DFT results

With GGA-PBEsol, we obtain for a (0001) film of Li2NiO2 (about 10 Å thick, with Na for the outermost Li) a calculated band gap of 0.00 eV. With HSE, we obtain for HfSc5Au8 in Cmmm a calculated band gap of 0.00 eV. With HSE, we obtain for ordered In0.8Ga0.2As0.4Sb0.6(100) in I-4m2 (8.9 Å slab) a calculated band gap of 1.03 eV. Calculations on L12 CrNi3 in Pm-3m with GGA-PBEsol yield a calculated band gap of 0.00 eV. Calculations on BaSrBiF2 in I4mm with HSE12s yield a calculated band gap of 0.00 eV. Calculations on a sheet of InGaTe2 in P3m1 (1 layer) with HSE06+D3 yield a calculated band gap of 2.08 eV. With PBEsol+DMFT, we obtain for the (101) surface of Ta5Fe in P4/mmm (12.1 Å film) a calculated band gap of 0.00 eV. With GGA-PBEsol, we obtain for HfFe2Ge(110) in Fm-3m (4.2 Å slab) a calculated band gap of 0.00 eV. With HSEsol, we obtain for Sr3InO in Pm-3m a calculated band gap of 0.00 eV. With B1WC, we obtain for AlSe in Cm a calculated band gap of 1.93 eV. With HSE, we obtain for Cs2BeO2 in C2/m a calculated band gap of 3.75 eV. Calculations on Mg2Zn3S4Se in Cm with HSE yield a calculated band gap of 3.21 eV.